DFT results

compound  functional  remark  lg(k<sub>fwd</sub>/s⁻¹) at 200 °C  lg(k<sub>fwd</sub>/s⁻¹) at 300 °C  lg(k<sub>fwd</sub>/s⁻¹) at 400 °C  log10 of the reverse rate coefficient in s⁻¹ per surface site at 300 °C, for unit coverages of the reacting species
the reaction MoO(Cp)* → Mo(Cp)* + O* on Mo(321)  harmonic transition-state theory on rev-vdW-DF2  this method missed its lab check on barriers  8.6  9.3  9.9  9.1
decomposition of surface-bound CH<sub>3</sub>C(C)C(CH<sub>2</sub>)CH<sub>3</sub> to surface-bound CH<sub>3</sub>C(C)C(CH)CH<sub>3</sub> and hydrogen adatom on Ru(0001)  harmonic transition-state theory on RPBE//rev-vdW-DF2  -  11.9  12.1  12.3  6.2